formula  symmetry  method  result
Mo3Cr3Ga2  Pmm2  r2SCAN meta-GGA  saturation magnetisation μ_0M_s 0.070 T; spin polarization at the Fermi level -9 %
TaFe4Co  F-43m  r2SCAN meta-GGA  saturation magnetisation μ_0M_s 1.54 T; spin polarization at the Fermi level -60 %
BaMgCrF7  P21/c  r2SCAN+U  saturation magnetisation μ_0M_s 0.27 T
Ag2CuHgF6  P21/c  r2SCAN+U  saturation magnetisation μ_0M_s 0.083 T
FrCrVF6  Imma  r2SCAN+U  saturation magnetisation μ_0M_s 0.49 T; spin polarization at the Fermi level 100 %
LaHfNi10  Pmmm  r2SCAN meta-GGA  saturation magnetisation μ_0M_s 0.24 T; spin polarization at the Fermi level -51 %
La21Cr8C12Sb7  Fm-3m  r2SCAN meta-GGA  saturation magnetisation μ_0M_s 0.014 T; spin polarization at the Fermi level 27 %
Sr3Fe2HfO9  P-3m1  r2SCAN+U  saturation magnetisation μ_0M_s 0.51 T; spin polarization at the Fermi level 100 %
Cr2FeNi  Pmmm  r2SCAN meta-GGA  saturation magnetisation μ_0M_s 0.85 T; spin polarization at the Fermi level -57 %
LaNiO3  Imma  r2SCAN+U  saturation magnetisation μ_0M_s 0.20 T; spin polarization at the Fermi level 100 %
Ni12AlSn3  P4/mmm  r2SCAN meta-GGA  saturation magnetisation μ_0M_s 0.081 T; spin polarization at the Fermi level -51 %
FePt3Al  C2/c  r2SCAN meta-GGA  saturation magnetisation μ_0M_s 0.62 T; spin polarization at the Fermi level -28 %
PuNi5  P6/mmm  r2SCAN meta-GGA  saturation magnetisation μ_0M_s 0.43 T; spin polarization at the Fermi level 65 %
Rb2LiPuBr5  Cmc21  r2SCAN+U  saturation magnetisation μ_0M_s 0.22 T
Li6AgBr8  Fm-3m  r2SCAN meta-GGA  saturation magnetisation μ_0M_s 0.035 T; spin polarization at the Fermi level -96 %
K3CeY2S6  C2/m  r2SCAN+rVV10  saturation magnetisation μ_0M_s 0.037 T